First-principles data

crystal & system & functional & remark & result \\
\hline
F-terminated Si(100)-(2×1) (one F per dimer atom) & surface Si atom (bonded to 3 Si, and to N of the adsorbate; 1.4 Å below the adsorbate-free surface's top heavy atom) beside reacted HfCp(NMe2)3 (split into C9H17FHfN2 (with F from the slab, with no bond to the surface) and C2H6N (on Si)), surface concentration Γ = 0.85 nm⁻² & PBEsol ΔSCF on r2SCAN+rVV10 geometries & its lab check passed, but had no case like this; other products may be lower; less sure, as electrons probably drifted into a level that the hole pulls down & core-level Si 2p3/2 binding energy (from the vacuum level of the adsorbate-free surface, calibrated to one measured line) 106.05 eV; core-level Si 2p3/2 binding-energy shift (relative to the substrate's own line) 0.41 eV \\
clean β-Si$_{3}$N$_{4}$(0001) surface & surface Si atom (bonded to 3 N, and to N of the adsorbate; 0.2 Å below the adsorbate-free surface's top heavy atom; one of 2 alike) beside reacted SiH(NMe2)3 (split into C6H18N3Si (on N and Si) and H (on N)), surface concentration Γ = 0.67 nm⁻² & r2SCAN ΔSCF on r2SCAN+rVV10 geometries & its lab check passed, but had no case like this; the surface is metastable, as it has a lower form; other products may be lower & core-level Si 2p3/2 binding energy (from the vacuum level of the adsorbate-free surface, calibrated to one measured line) 107.54 eV; core-level Si 2p3/2 binding-energy shift (relative to the substrate's own line) 0.73 eV; initial-state part of the Si 2p3/2 shift (relative to the substrate's own line) 0.76 eV; final-state (screening) part of the Si 2p3/2 shift (relative to the substrate's own line) -0.03 eV \\